Calculated properties

When manganese silicide (Mn3Si4) (I4/mmm, no. 139) is calculated with r2SCAN meta-GGA, the G-modulus is 88 GPa and the Young's modulus is 234 GPa.
We ran r2SCAN+U on Ni5Zn4Te3O18 (P3, no. 143) and found that its G-modulus is 64 GPa and its Young's modulus is 171 GPa.
We ran r2SCAN meta-GGA on intermetallic Gd3Pt (Pnma, no. 62) and found that its G-modulus is 23 GPa and its Young's modulus is 60 GPa.
When yttrium hydride (Y3H2) (P-3m1, no. 164) is calculated with r2SCAN+rVV10, the G-modulus is 32 GPa and the Young's modulus is 79 GPa.
We ran r2SCAN meta-GGA on scandium indium oxide (Sc4In2O9) (P-3c1, no. 165) and found that its G-modulus is 79 GPa and its Young's modulus is 208 GPa.
We ran r2SCAN+rVV10 on mercury cadmium selenide (HgCdSe2) (P-42_1m, no. 113) and found that its G-modulus is 14 GPa and its Young's modulus is 36 GPa.
When cesium telluride (Cs2Te2) (Pbam, no. 55) is calculated with r2SCAN+rVV10, the G-modulus is 10 GPa and the Young's modulus is 25 GPa.
When Ga2BaSiS6 (P1, no. 1) is calculated with r2SCAN+rVV10, the G-modulus is 22 GPa and the Young's modulus is 55 GPa.
When rubidium gold arsenide (Rb3Au3As2) (R-3m, no. 166) is calculated with r2SCAN meta-GGA, the G-modulus is 8 GPa and the Young's modulus is 22 GPa.
When Bi3GeSe6 (Cmc2_1, no. 36) is calculated with r2SCAN+rVV10, the G-modulus is 13 GPa and the Young's modulus is 36 GPa.
When hafnium titanium oxide (Hf2TiO6) (Pbcn, no. 60) is calculated with r2SCAN meta-GGA, the G-modulus is 74 GPa and the Young's modulus is 194 GPa.
When MnBO3 (C2/c, no. 15) is calculated with r2SCAN+U, the G-modulus is 76 GPa and the Young's modulus is 196 GPa.
We ran r2SCAN meta-GGA on intermetallic Ni5Be3 (Cmmm, no. 65) and found that its G-modulus is 92 GPa and its Young's modulus is 240 GPa.
We ran r2SCAN meta-GGA on mercury indium sulfide (Hg5In2S8) (C2, no. 5) and found that its G-modulus is 15 GPa and its Young's modulus is 39 GPa.
When CdMgSi2P4 (I-4, no. 82) is calculated with r2SCAN meta-GGA, the G-modulus is 40 GPa and the Young's modulus is 104 GPa.
When CrSrHO2 (P4/mmm, no. 123) is calculated with r2SCAN meta-GGA, the G-modulus is 104 GPa and the Young's modulus is 251 GPa.
We ran r2SCAN+D4 on CdSiAsP (Cc, no. 9) and found that its G-modulus is 38 GPa and its Young's modulus is 99 GPa.
We ran r2SCAN meta-GGA on intermetallic MnAl3 (I4/mmm, no. 139) and found that its G-modulus is 73 GPa and its Young's modulus is 168 GPa.
We ran r2SCAN+rVV10 on CuIn2AsSe2 (I-4m2) and found that its G-modulus is 24 GPa and its Young's modulus is 65 GPa.
We ran r2SCAN meta-GGA on intermetallic Er3CuAu2Al3 (P-62m, no. 189) and found that its G-modulus is 49 GPa and its Young's modulus is 126 GPa.
We ran DFT-LDA on AlB2-type NbB2 and found that its G-modulus is 224 GPa and its Young's modulus is 544 GPa. In the lab, it shows a Young's modulus of 630 GPa.
When calcium zinc germanide (Ca2Zn3Ge) (P-6m2, no. 187) is calculated with r2SCAN+rVV10, the G-modulus is 36 GPa and the Young's modulus is 88 GPa.
When Mg2CdTeSe2 (Cmc21) is calculated with r2SCAN+rVV10, the G-modulus is 15 GPa and the Young's modulus is 40 GPa.
We ran r2SCAN+U on calcium titanium oxide (CaTi5O11) (Pnma, no. 62) and found that its G-modulus is 75 GPa and its Young's modulus is 196 GPa.